Computed values

* Na2Se2 [P63/mmc]: AFQMC on cohesion (against r²SCAN) correction by AFQMC to the cohesive energy 0.03 eV per atom
* LiPN2 [I-42d]: AFQMC on cohesion (against r²SCAN) correction by AFQMC to the cohesive energy 0.04 eV per atom
* RbAlAsH [P3m1]: AFQMC on cohesion (against r²SCAN) correction by AFQMC to the cohesive energy 0.02 eV per atom
* NaAlSiO4 [I-4, no. 82]: AFQMC on cohesion (against r²SCAN) correction by AFQMC to the cohesive energy 0.01 eV per atom
* zinc-blende CuCl: AFQMC on cohesion (against r²SCAN) correction by AFQMC to the cohesive energy 0.01 eV per atom
* Be4AlC2N [P3m1, no. 156]: AFQMC on cohesion (against r²SCAN) correction by AFQMC to the cohesive energy -0.14 eV per atom
* NaCuF4 [C2/m]: AFQMC on cohesion (against r²SCAN) correction by AFQMC to the cohesive energy -0.25 eV per atom
* chalcopyrite-type CuPN2: AFQMC on cohesion (against r²SCAN) correction by AFQMC to the cohesive energy 0.01 eV per atom